Sc2Zr3Zn2 (space group R3m, rhombohedral) by SevenNet-l3i5 (machine-learned potential) (remark: without LO-TO splitting) -> highest optical phonon frequency at Γ 179 cm-1
Ba2SrCl6 (space group P-62m, hexagonal) by BLYP+D3 (remark: doubtful: it includes the strain energy of another functional's geometry) -> heat of formation -3.1 eV/atom
AgAlSiTe2Se2 (space group C2, monoclinic) by DFT-LDA -> effective mass of electrons 0.18 m_e
Cu2HgSiSTe3 (space group Cm, monoclinic), Ga_Hg center, on 1 of 4 sublattice sites by r²SCAN -> substitutional energy 0.2 eV
Mg3Y3Cu2Ga (space group P-62m, hexagonal) by HSE -> density of states within about 0.4 eV of the Fermi energy 0.587 states/eV per atom
Cd3Zn3S4Se2 (space group P-4m2, tetragonal), P_Se center, on 1 of 4 sublattice sites by r2SCAN+D3(BJ)-ATM (remark: doubtful: the moment doesn't fit the electron count, so bands are partly filled on this k-mesh) -> total spin magnetic moment of the cell 0.873 μB, highest spin magnetic moment among all atomic sites 0.283 μB
FeAsO4 (space group Pmn21, orthorhombic), (100) slab, 5.8 Å thick film by MACE-MPA-0 (machine-learned potential) (remark: not the ground state) -> surface energy σ 0.4 J m⁻²
InAl3PAs3 (space group P3m1, trigonal), V_As[0] center (site 4 of 6), 48-atom simulation cell, with respect to the elemental phases by r2SCAN+D3(BJ)-ATM (remark: doubtful: it includes the strain energy of another functional's geometry) -> formation enthalpy 4.7 eV
Sr2PtH6 (space group Cmce, orthorhombic), H_i[0] center, 36-atom simulation cell, with respect to the elemental phases by PET-OMat-S (machine-learned potential) -> formation enthalpy 0.7 eV
UCuSb2 (space group P4/nmm, tetragonal) by DFT-LDA -> magnetic moment 0.6 μB/atom
Pd2GeO6 (space group C2/m), sheet, 1 layer by r2SCAN+D3(BJ)-ATM -> reciprocal of the direction-averaged inverse hole effective mass 3.221 m_e
Nb2Te3 (space group P21/m, monoclinic), (010) slab, 3.6 Å thick film by GGA-PBEsol -> surface energy σ 0.8 J m⁻²
Pd2AgZn (space group Fm-3m) by HISS -> density of states within about 0.4 eV of the Fermi energy 0.167 states/eV per atom
Hf2PdCu (space group P4/mmm), (110) surface, 4.6 Å film by r2SCAN+SOC -> density of states within about 0.2 eV of the Fermi energy 1.377 states/eV per atom
BaLa2Pt (space group R-3m, rhombohedral), (11-20) slab, 6.3 Å thick film by HISS -> density of states within about 0.2 eV of the Fermi energy 1.534 states/eV per atom
Sr2Au3Ga6 (space group P31m), neutral Ga interstitial, 33-atom cell by HISS -> density of states within about 0.4 eV of the Fermi energy 0.306 states/eV per atom